{"compound": "a shorted capacitor of wurtzite GaN (0001) between Si-ended CoSi2(111) electrodes", "system": "8 cation planes thick, fluorite-type CoSi2 strained to fit the film, abrupt single-domain model, at the interface that the polarization points toward", "method": "r²SCAN+rVV10", "remark": "not checked against measurements; an electrode reconstructed", "areal density of contacts from the film's Ga to the electrode's Si [per nm²]": 8.6, "shortest length of contacts from the film's Ga to the electrode's Si [Å]": 2.45, "mean length of contacts from the film's Ga to the electrode's Si [Å]": 2.48, "areal density of contacts from the film's Ga to the electrode's Co [per nm²]": 2.9, "shortest length of contacts from the film's Ga to the electrode's Co [Å]": 2.56, "mean length of contacts from the film's Ga to the electrode's Co [Å]": 2.56}
{"compound": "capacitor at V = 0 (film: wurtzite GaN (0001), both electrodes: NiSi₂ (111) with Si termination)", "system": "8 cation planes thick, fluorite-type NiSi2 strained to fit the film, abrupt single-domain model, at the interface that the polarization points away from", "method": "r²SCAN+rVV10", "remark": "not checked against measurements", "areal density of contacts from the film's Ga to the electrode's Si [per nm²]": 2.9, "shortest length of contacts from the film's Ga to the electrode's Si [Å]": 2.79, "mean length of contacts from the film's Ga to the electrode's Si [Å]": 2.79}